Computed values

Q: What does r2SCAN give for amorphous InGaZnO4 with one added Be atom (in the +2 charge state, mean over the most stable site of each cell) (remark: this method missed its lab check; a learned potential made the glass)?
A: The nearest-neighbor distance of Be is 1.63 Å.

Q: What does r2SCAN give for beryllium on the copper sublattice at the γ_us configuration for (111) slip by 1/6[11-2] in Cu (#225)?
A: The d_NN(Be), site closest to fault plane is 2.422 Å, the net atomic charge of Be from Bader analysis, far from the fault is 1.26 e, the d_NN(Be) far from the fault is 2.494 Å and the relaxation volume far from the fault is -2.8 Å^3.

Task: estimate the r2SCAN result for an extra Be atom in hydrogenated amorphous silicon carbonitride (SiCN:H) with 39% H (charge +1, mean over cells' lowest sites) (remark: this method missed its lab check; the glass is a bond-switching model; charge or spin leaves the guest in some cells).
Answer: nearest-neighbor distance of Be 1.56 Å